Simulation summary

Task: estimate the r2SCAN+rVV10//rev-vdW-DF2 result for the reaction Co(EtCp)* → Co(cyclo[C(CHCH3)CHCHCHCH])* + H* on Co/Si-terminated CoSi2(110) (remark: this method puts whole depositions too far uphill; the surface itself rearranges).
Answer: ΔE of reaction with adsorbates at infinite separation -0.12 eV

Task: estimate the HSE06 result for interstitial O near the interface of amorphous ZrO2 on amorphous Al2O3 (2.7 Å into the amorphous ZrO2 from interface 1, bonded to 1 Al + 1 O at charge +2, bonded to 3 Al at charge -2) (remark: one site in one model; its depth differs with its charge).
Answer: spin-only total magnetic moment of the supercell, charge state -2 0.00 Bohr magnetons, shortest interatomic distance from the O atom to a bonded neighbour, Al, charge state -2 1.751 Å and atomic charge of O in the intrinsic atomic orbital basis, charge state -2 -0.93 e

Q: What does HISS give for the C–Ti complex (C_Si–Ti_Si) in beta-silicon nitride (P63/m) (spin magnetic moments of 0 and 1 μB in charge states 0 and -1, respectively, metastable in charge state 0) (remark: this method missed its lab check)?
A: The acceptor level (0/-) above Ev is 3.20 eV and the acceptor level (0/-) below Ec is 3.43 eV.

Q: What does r2SCAN on a learned potential's geometries give for an added fluorine atom in amorphous Ta50N32O18 (averaged over cells) (remark: a learned potential made the glass)?
A: The average hopping distance along the lowest-barrier endless path is 1.6 Å.

Task: estimate the HSE06 on r2SCAN geometries result for an O atom (bonded to 2 Ga; 3.54 Å from the defect) at an O vacancy holding two H (charge +2; as one H on metal and a hydroxyl; the missing O was bonded to 2 Ga and 1 Zn; nearest metals Ga at 1.8 Å, Ga at 1.9 Å, Zn at 3.2 Å, Ga at 3.4 Å and Ga at 3.5 Å) in a-GaZnO (Ga:Zn = 2:1) (remark: such values missed their lab check; a learned potential made the glass).
Answer: ¹⁷O quadrupole coupling C_Q (eQV_zz/h) -5.07 MHz

Task: estimate the PBEsol result for the band of the bend of OH bonded to two Hf (the 2nd highest in wavenumber of 4 such; one mode per cell) at the reacting site after the step O-H* + HfCl4 → O-HfCl3* + HCl on hydroxylated monoclinic HfO2(001) (bridging OH density 7.6 nm⁻²) (computational cell 1.1 nm² in area) (remark: such values missed their lab check in r2SCAN+rVV10; the product may have lower forms).
Answer: harmonic normal-mode frequency 1042 cm-1

Q: What does HSE06 ΔSCF on r2SCAN geometries give for the As–Li complex (As_N–Li_Ga) in wurtzite gallium(III) nitride (P63mc) (charge 0, atom: Li with 3 N at 1.91 to 1.94 Å, 1 As at 2.39 Å and 2 Ga at 2.55 Å, part of the defect) (remark: such values missed their lab check, which had only other elements; HSE06 may give another structure)?
A: The Li 1s XPS chemical shift vs. Li on the Ga site (q = -2) is 1.93 eV.

Task: estimate the r2SCAN ΔSCF on r2SCAN+rVV10 geometries result for an I atom (bonded to Ti of the surface; one of 4 alike) of intact adsorbed SiI4 on pristine TiN (100) facet (at a coverage of 0.86/nm²) (remark: its lab check passed, but had no case like this; partly dissociated, with a bond stretched by over 18%; at best metastable, as a reacted form is lower).
Answer: binding energy of the I 3d5/2 photoemission line (zero at the Fermi level, calibrated using one measured line) 619.06 eV

Task: estimate the r2SCAN+rVV10 result for the reaction C=C + HBr → C(Br)-CH of one molecule with one C=C bond in hydrogenated amorphous carbon (a-C:H, 36 at.% H, C96H54 cell) (at one 1.32 Å bond picked as typical, with the attacked C bonded to 3 C, and the double bond's other C to 3 C at angles of 116° and 126° to the bond, at the transition state) (remark: the glass is a bond-switching model).
Answer: q_Bader(attacked C) 0.00 e, Bader charge on the other C of the double bond 0.00 e, q_Bader(Br of the molecule) -0.21 e and transferred-H Bader charge 0.07 e

Task: estimate the LC-ωPBE-D3(BJ)/SMD//B3LYP-D4 result for H3PO4-induced splitting of Y(OH)2(H2O)-OY(OH)2(H2O) (Y2O3 model cluster) at its Y–O bond under aqueous conditions (3 additional explicit H₂O, etchant at 1 mol L⁻¹, path starting with binding of the new group at the metal center) (remark: this method missed its lab check; the metal has fewer neighbors than in many solids, so may react far more easily than its film; the metal may hold too few waters; ωB97M-V's barriers on metals are below measured ones; forms with a further bridge, which can be much lower, were left out).
Answer: maximum Gibbs energy rise from the reactants or any on- or off-path minimum to a later transition state at 25 °C 50.2 kJ/mol and base-10 logarithm of the per-bond Eyring rate in s⁻¹ at 25 °C and an etchant concentration of 1 mol L⁻¹ 4.0

Q: What does HSE06 on r2SCAN+rVV10 geometries give for a bilayer of GaSe-type GaInSe2 (Se-Ga-In-Se from the bottom) on ZrSe2 in AbC BaaB stacking (sites lettered from the bottom, anions in capitals, strained to a common lattice) (remark: not checked against measurements)?
A: The calculated bandgap is 1.19 eV.

Task: estimate the r2SCAN+rVV10 result for NaTaO3 with the perovskite structure ((001) film, +2% epitaxial strain, P1 structure, pseudocubic cell with a ≤ b) (remark: not checked against measurements; the cell is polar, so this may be a frozen ferroelectric's response; the soft mode is very sensitive to the pseudopotentials).
Answer: ionic polarisation (point-charge model, formal valences) 11.3 μC cm⁻²

Q: What does HSE06 give for the C–Ti complex (C_O–Ti_Ga) in β-gallium(III) oxide (C2/m) (charge 0, spin 1/2, on the Ga site with 6 O at a mean 2.00 Å and the O site with 3 Ga at a mean 1.87 Å, about Cs symmetry, nucleus: O with 3 Ga at 1.84 to 1.95 Å, 2.68 Å from the atom with the most spin) (remark: this charge is never the stable one)?
A: The ¹⁷O principal hyperfine coupling constant (smallest in magnitude) is -19.3 MHz, the ¹⁷O principal hyperfine coupling constant (middle by magnitude) is -19.4 MHz, the largest-magnitude principal value of the ¹⁷O hyperfine tensor is -41.8 MHz and the core spin-polarisation contribution to A_iso(¹⁷O) is 5.90 MHz.

Q: What does ωB97X-D3(BJ) give for the transition state of the gas-phase protolysis Ru(CH3)Cp(CO)2 + CH3CH2OH → Ru(CH3CH2O)Cp(CO)2 + CH4 (singlet path)?
A: The length of the breaking Ru–C bond is 2.35 Å, the Mayer bond order of the scissile ruthenium–carbon bond is 0.50, the length of the breaking H–O bond is 1.37 Å, the Mayer bond order of the scissile hydrogen–oxygen bond is 0.27, the Ru···O separation in the nascent bond is 2.16 Å and the Mayer bond order of the incipient Ru···O bond is 0.38.

Q: What does HSE06 on r2SCAN geometries give for a Zn atom (with a share of the trapped electrons; neighbours O at 1.93, 2.00 and 2.12 Å; nearest metal Ga at 2.56 Å; 1.77 Å from the defect) at an O vacancy (charge 0; the missing O was bonded to 1 Ga and 2 Zn; nearest metals Ga at 1.5 Å, Zn at 1.8 Å, Zn at 2.1 Å, Ga at 2.8 Å and Ga at 3.3 Å) in a-GaZnO (Ga:Zn = 1:1) (remark: such values missed their lab check; a learned potential made the glass)?
A: The ⁶⁷Zn NMR quadrupolar coupling parameter C_Q is 21.3 MHz and the EFG asymmetry parameter η is 0.64.

Q: What does HISS give for interstitial O near SiO2 on the (0001) and (000-1) faces of 4H-SiC (depth 0.3 Å into 4H-SiC measured from interface 1, the (0001) Si face of 4H-SiC facing SiO2, 1 C and 1 Si bonding partners at charge 0, 2 Si at charge -2) (remark: one site in one model; one charge is only metastable; its rebonding leaves an atom further out short of a bond; the same calculation in HSE06 missed its lab check)?
A: The 0/-1 trap level above the valence band edge of 4H-SiC is 3.85 eV.

Task: estimate the rev-vdW-DF2 with HSE06 band edges result for Gd on In's site in InAlP2 (P-4m2) (with the pure elements as reservoirs) (remark: the guest's 4f shell is frozen; not checked against measurements).
Answer: midgap formation energy -0.85 eV and most stable charge state with the Fermi level at midgap 0.00 e

Task: estimate the r2SCAN-D4/SMD//B3LYP-D4 result for the aqueous oxidation of the Si-H bond in Si(OH)3-H by H2O2 with HF (stepwise oxidation by 1 molar preassociated etchant with 3 added explicit waters) (remark: this method missed its lab check).
Answer: ΔG of the reactant complex vs. separated reactants (25 °C) 8.7 kJ/mol, Gibbs free energy difference ΔG at 25 °C of transition state 1 (Si-O formation accompanied by H transfer) with respect to the sum of the isolated reactants 55.3 kJ/mol, ΔG(INT) vs. separated reactants (adduct, 25 °C) 51.2 kJ/mol, Gibbs free energy of TS2 (H–O formation, Si–H and O–O cleavage, H transfer) relative to the separated reactants at 25 °C 63.6 kJ/mol and relative Gibbs energy of the post-reaction complex (25 °C, separated reactants as zero) -464.6 kJ/mol

Q: What does r²SCAN give for a pair of substitutional titanium (replacing iridium) and interstitial hydrogen atoms in cubic iridium (Fm-3m) (4.30 Å pair in a 108-site cell, 1 host atom common to both first shells, H–Ir coordination number 6)?
A: The d_min(H-Ir) is 1.95 Å.

Q: What does DD-PBE0 on HSE06 geometries give for Fe on the Al site (Fe_Al) in w-aluminum nitride (charge 0, spin 5/2, about C3v symmetry, nucleus: Fe with 4 N at 1.95 to 1.97 Å, part of the defect and with the most spin)?
A: The atomic spin population (Voronoi partitioning) is 4.109 electrons.

Q: What does r2SCAN+rVV10 give for a short-circuited W(110)/HfO2(001)/W(110) capacitor with a polar Pca2_1 film (8 cation planes thick, bcc W strained to fit the film, abrupt single-domain model, polarization counted from cubic fluorite, with 1/2 O added and 1/2 H added for each outermost cation at its top interface, at the bottom electrode) (remark: this method missed its lab check; includes any change in the interface's bonding)?
A: The ΔφBn on switching P from pointing toward the electrode to pointing away from it is -0.56 eV and the effective charge-screening length l_eff is -0.043 Å.

Q: What does PBEsol on r2SCAN geometries give for vacancy-mediated migration of La in hexagonal tungsten carbide (P-6m2) (replacing tungsten, with a tungsten-site vacancy as its partner) (remark: not checked against measurements; activation energies built on it missed their lab check)?
A: The migration barrier within the (001) plane is 5.30 eV, the upper limit on the migration energy for diffusion in all three dimensions is 5.30 eV and the E_saddle,max (solute hops) − E_min (solute–vacancy pair) is 1.42 eV.

Q: What does r2SCAN ΔSCF on r2SCAN+rVV10 geometries give for a C atom (in CH3; bonded to 3 H, and to Zn of the surface; one of 2 alike) of the adsorbed product of the step AlMe2* → AlMe* + Me* (earlier: AlMe3 monomer dissociates at its bond to Me) on pristine wurtzite ZnO(10-10) (at a coverage of 0.75/nm²) (remark: not checked against measurements; the product may have lower forms)?
A: The ΔEB(C 1s) relative to gaseous Me3Al (reference C bound to 3 H and Al) is -1.74 eV, the initial-state C 1s binding-energy shift vs. C bound to 3 H and Al in gas-phase trimethylaluminum is -0.10 eV and the final-state part of the C 1s binding-energy shift vs. C bonded to 3 H and Al in gas-phase TMA is -1.64 eV.

Q: What does ωB97M-V/C-PCM//B3LYP-D4 give for the aqueous-phase reaction of HF, aided by H3O⁺, with the silicon nitride model compound Si(NHSiH3)2F-NHSiH3 to break the Si–N bond (microsolvated by 3 additional H2O, c(preassociated etchant) = 1 mol/L, associative path) (remark: this method missed its lab check; in ωB97M-V/SMD it lies below a neighboring minimum, so is no barrier from that side)?
A: The TS2 free energy referenced to the free reactants (H-transfer step, T = 25 °C) is -18.7 kJ/mol.